Computed values

compound, symmetry, system, functional, result
Cs12BaSn5I12, P3m1, "wavelength: 555, thickness: 200", DFT-r2SCAN, CIE 1976 colour parameter b* 20; C* value in CIELAB colour space 20; solar absorption efficiency of a flat surface 73 %; daylight transmittance at a film thickness of 200 nm 6 %; hyperbolic bandwidth 0.20 eV; absolute reflectance anisotropy between polarizations at 555 nm 2 points
PrAu3In2, "P63/mmc, #194", "wavelength: 633, thickness: 10", DFT-PBEsol, CIE 1976 colour parameter b* -1; C* value in CIELAB colour space 1; solar absorption efficiency of a flat surface 31 %; daylight transmittance at a film thickness of 10 nm 17 %; hyperbolic bandwidth 0.00 eV; absolute reflectance anisotropy between polarizations at 633 nm 2 points
Ba5Hg3, "P63/mcm, #193", "wavelength: 555, thickness: 10", DFT-r2SCAN, CIE 1976 colour parameter b* 14; C* value in CIELAB colour space 14; solar absorption efficiency of a flat surface 42 %; daylight transmittance at a film thickness of 10 nm 48 %; hyperbolic bandwidth 0.00 eV; absolute reflectance anisotropy between polarizations at 555 nm 8 points
NiPt2Al6, "P-3m1, #164", "wavelength: 532, thickness: 10", DFT-PBEsol, CIE 1976 colour parameter b* 27; C* value in CIELAB colour space 28; solar absorption efficiency of a flat surface 25 %; daylight transmittance at a film thickness of 10 nm 53 %; hyperbolic bandwidth 0.00 eV; absolute reflectance anisotropy between polarizations at 532 nm 5 points
LaTiN2, Pnma, "wavelength: 5000, thickness: 10", DFT-r2SCAN, CIE 1976 colour parameter b* -1; C* value in CIELAB colour space 2; solar absorption efficiency of a flat surface 63 %; daylight transmittance at a film thickness of 10 nm 56 %; hyperbolic bandwidth 0.00 eV; absolute reflectance anisotropy between polarizations at 5000 nm 16 points
Hf3TaV3C3Cl8, "P3m1, #156", "wavelength: 555, thickness: 200", DFT-r2SCAN, CIE 1976 colour parameter b* -1; C* value in CIELAB colour space 3; solar absorption efficiency of a flat surface 70 %; daylight transmittance at a film thickness of 200 nm 2 %
Mo8O15N, "P1, #1", "wavelength: 555, thickness: 200", DFT-PBEsol, CIE 1976 colour parameter b* 0.0; C* value in CIELAB colour space 10; solar absorption efficiency of a flat surface 59 %; daylight transmittance at a film thickness of 200 nm 1 %; hyperbolic bandwidth 0.00 eV; absolute reflectance anisotropy between polarizations at 555 nm 14 points
Na2Zn15Al2, R-3m, "wavelength: 633, thickness: 10", DFT-PBEsol, CIE 1976 colour parameter b* -1; C* value in CIELAB colour space 1; solar absorption efficiency of a flat surface 20 %; daylight transmittance at a film thickness of 10 nm 12 %; hyperbolic bandwidth 0.00 eV; absolute reflectance anisotropy between polarizations at 633 nm 4 points
NiAs-type ScTe, P63/mmc, "wavelength: 633, thickness: 10", r²SCAN+rVV10, CIE 1976 colour parameter b* -3; C* value in CIELAB colour space 7; solar absorption efficiency of a flat surface 58 %; daylight transmittance at a film thickness of 10 nm 63 %; hyperbolic bandwidth 0.00 eV; absolute reflectance anisotropy between polarizations at 633 nm 13 points
BSb3N, "P321, #150", "wavelength: 633, thickness: 10", DFT-r2SCAN, CIE 1976 colour parameter b* 1; C* value in CIELAB colour space 2; solar absorption efficiency of a flat surface 30 %; daylight transmittance at a film thickness of 10 nm 21 %; hyperbolic bandwidth 0.00 eV; absolute reflectance anisotropy between polarizations at 633 nm 6 points
Ba4Ga2Bi3P3, "Ama2, #40", "wavelength: 555, thickness: 200", DFT-r2SCAN, CIE 1976 colour parameter b* -6; C* value in CIELAB colour space 6; solar absorption efficiency of a flat surface 61 %; daylight transmittance at a film thickness of 200 nm 1 %; hyperbolic bandwidth 0.94 eV; absolute reflectance anisotropy between polarizations at 555 nm 8 points
La2AlI3, "P-3m1, #164", "wavelength: 555, thickness: 200", DFT-r2SCAN, CIE 1976 colour parameter b* 7; C* value in CIELAB colour space 15; solar absorption efficiency of a flat surface 71 %; daylight transmittance at a film thickness of 200 nm 2 %; hyperbolic bandwidth 0.47 eV; absolute reflectance anisotropy between polarizations at 555 nm 3 points
Na6Zn5Mo11N22, "P3m1, #156", "wavelength: 633, thickness: 10", DFT-PBEsol, CIE 1976 colour parameter b* -5; C* value in CIELAB colour space 5; solar absorption efficiency of a flat surface 66 %; daylight transmittance at a film thickness of 10 nm 44 %; hyperbolic bandwidth 0.51 eV; absolute reflectance anisotropy between polarizations at 633 nm 11 points
Ba5Tl3, "P63/mcm, #193", "wavelength: 555, thickness: 10", DFT-PBEsol, CIE 1976 colour parameter b* 12; C* value in CIELAB colour space 12; solar absorption efficiency of a flat surface 42 %; daylight transmittance at a film thickness of 10 nm 40 %; hyperbolic bandwidth 0.00 eV; absolute reflectance anisotropy between polarizations at 555 nm 18 points
Sr3Ca2ZrIr, "P4/nmm, #129", "wavelength: 633, thickness: 10", DFT-r2SCAN, CIE 1976 colour parameter b* 16; C* value in CIELAB colour space 16; solar absorption efficiency of a flat surface 45 %; daylight transmittance at a film thickness of 10 nm 54 %; hyperbolic bandwidth 0.00 eV; absolute reflectance anisotropy between polarizations at 633 nm 3 points
Y2Au6Cd, "I4/mmm, #139", "wavelength: 633, thickness: 10", DFT-r2SCAN, CIE 1976 colour parameter b* 9; C* value in CIELAB colour space 9; solar absorption efficiency of a flat surface 35 %; daylight transmittance at a film thickness of 10 nm 32 %; hyperbolic bandwidth 0.00 eV; absolute reflectance anisotropy between polarizations at 633 nm 16 points
Ca13Zr2Ir2, "I4/mmm, #139", "wavelength: 633, thickness: 10", DFT-r2SCAN, CIE 1976 colour parameter b* 21; C* value in CIELAB colour space 21; solar absorption efficiency of a flat surface 40 %; daylight transmittance at a film thickness of 10 nm 59 %; hyperbolic bandwidth 0.00 eV; absolute reflectance anisotropy between polarizations at 633 nm 2 points
Ti3Ta3N7, R3, "wavelength: 633, thickness: 10", DFT-PBEsol, CIE 1976 colour parameter b* 29; C* value in CIELAB colour space 29; solar absorption efficiency of a flat surface 36 %; daylight transmittance at a film thickness of 10 nm 49 %; hyperbolic bandwidth 0.00 eV; absolute reflectance anisotropy between polarizations at 633 nm 7 points
MnFeAl4N6, "R3m, #160", "wavelength: 555, thickness: 200", DFT-PBEsol, CIE 1976 colour parameter b* 10; C* value in CIELAB colour space 10; solar absorption efficiency of a flat surface 57 %; daylight transmittance at a film thickness of 200 nm 0.00 %; hyperbolic bandwidth 0.03 eV; absolute reflectance anisotropy between polarizations at 555 nm 24 points
Ta2WRe, "Fm-3m, #225", "wavelength: 633, thickness: 10", DFT-r2SCAN, CIE 1976 colour parameter b* 2; C* value in CIELAB colour space 3; solar absorption efficiency of a flat surface 39 %; daylight transmittance at a film thickness of 10 nm 25 %; hyperbolic bandwidth 0.00 eV; absolute reflectance anisotropy between polarizations at 633 nm 0 points
CaY3Te4, "Pm-3m, #221", "wavelength: 555, thickness: 200", DFT-PBEsol, CIE 1976 colour parameter b* -18; C* value in CIELAB colour space 18; solar absorption efficiency of a flat surface 53 %; daylight transmittance at a film thickness of 200 nm 6 %; hyperbolic bandwidth 0.00 eV; absolute reflectance anisotropy between polarizations at 555 nm 0 points
Ti3O5, "C2/m, #12", "wavelength: 555, thickness: 200", DFT-r2SCAN, CIE 1976 colour parameter b* -13; C* value in CIELAB colour space 14; solar absorption efficiency of a flat surface 75 %; daylight transmittance at a film thickness of 200 nm 49 %; hyperbolic bandwidth 0.13 eV; absolute reflectance anisotropy between polarizations at 555 nm 7 points
Pt3S2, "R-3m, #166", "wavelength: 633, thickness: 10", DFT-r2SCAN, CIE 1976 colour parameter b* 7; C* value in CIELAB colour space 8; solar absorption efficiency of a flat surface 45 %; daylight transmittance at a film thickness of 10 nm 43 %; hyperbolic bandwidth 0.34 eV; absolute reflectance anisotropy between polarizations at 633 nm 39 points
MgAl2Zr7N11, "Cm, #8", "wavelength: 555, thickness: 200", DFT-r2SCAN, CIE 1976 colour parameter b* -20; C* value in CIELAB colour space 20; solar absorption efficiency of a flat surface 61 %; daylight transmittance at a film thickness of 200 nm 10 %; hyperbolic bandwidth 0.18 eV; absolute reflectance anisotropy between polarizations at 555 nm 3 points